Simulation summary

Formula  System  Functional  Remark  Thermodynamic energy threshold E_thr at 0 K [eV]
gas-phase dissociative electron attachment e⁻ + CH2tBu → CH3C(CH)(CH3)2 + H⁻  parent molecule: neopentyl radical  CCSD(T)//ωB97X-D3(BJ)  not checked against measurements; a ground state's spin is unsure  3.88
dissociative electron capture by gaseous ReO2H to give Re(O)H + O⁻  -  PBE0-D3(BJ)//ωB97X-D3(BJ)  not checked against measurements; a ground state's spin is unsure  5.36
gas-phase dissociative electron attachment e⁻ + SiMe2(OSiMe3)2 → (CH3)2SiOSi(CH3)2OSi(CH3)3 + CH3⁻  parent molecule: octamethyltrisiloxane  PBE0-D3(BJ)//ωB97X-D3(BJ)  not checked against measurements  3.92
gas-phase dissociative electron attachment e⁻ + SnMe(NH2) → Sn(NH2) + CH3⁻  -  PBE0-D3(BJ)//ωB97X-D3(BJ)  not checked against measurements  2.48
the gas-phase dissociative electron attachment e⁻ + SnF2Cl → SnFCl⁻ + F  -  r2SCAN-D4//ωB97X-D3(BJ)  not checked against measurements  1.52
gas-phase dissociative ionization e⁻ + Ge(OMe) → Ge⁺ + OCH3 + 2 e⁻  -  B2GP-PLYP-D3(BJ)//ωB97X-D3(BJ)  not checked against measurements  11.46
gas-phase ion-pair formation e⁻ + BF3(NCMe) → BF3⁻ + MeCN⁺ + e⁻  NCMe: acetonitrile  CCSD(T)//ωB97X-D3(BJ)  not checked against measurements  13.07
Cl-loss channel forming Sn(GeH3)Cl2⁻ in DEA to gaseous Sn(GeH3)Cl3  -  B2GP-PLYP-D3(BJ)//ωB97X-D3(BJ)  not checked against measurements  0.34
gas-phase dissociative ionization e⁻ + Ru(EtCp)(CO)2 → Ru(CO)2 + EtCp⁺ + 2 e⁻  -  PBE0-D3(BJ)//ωB97X-D3(BJ)  not checked against measurements; a ground state's spin is unsure  11.88
gas-phase dissociative ionization e⁻ + GeH2Et → GeH2⁺ (as loosely held pieces) + C2H5 + 2 e⁻  -  CCSD(T)//ωB97X-D3(BJ)  not checked against measurements  10.90
dissociative ionization of gaseous CF3COOH by electron impact to give CF3 + HOCO⁺ + 2 e⁻  parent molecule: trifluoroacetic acid  B2GP-PLYP-D3(BJ)//ωB97X-D3(BJ)  this method's mean absolute error is over its lab check's limit  11.73
gas-phase dissociative ionization e⁻ + HfCl3(SMe) → HfCl2(SMe)⁺ (rearranged) + Cl + 2 e⁻  -  B2GP-PLYP-D3(BJ)//ωB97X-D3(BJ)  not checked against measurements  12.49
dissociative attachment of an electron to an isolated Ga(CF3) molecule yielding CF3⁻ and atomic Ga  -  PBE0-D3(BJ)//ωB97X-D3(BJ)  not checked against measurements  1.13
the gas-phase dissociative electron attachment e⁻ + ReI → Re + I⁻  -  r2SCAN-D4//ωB97X-D3(BJ)  not checked against measurements; a ground state's spin is unsure  -0.47
ion-pair production in the gas phase (e + SnHF2 → SnF2⁺ + H⁻ + e)  -  CCSD(T)//ωB97X-D3(BJ)  not checked against measurements  11.21
gas-phase ion-pair formation e⁻ + AlEtCl → AlEt⁺ + Cl⁻ + e⁻  -  PBE0-D3(BJ)//ωB97X-D3(BJ)  not checked against measurements  7.60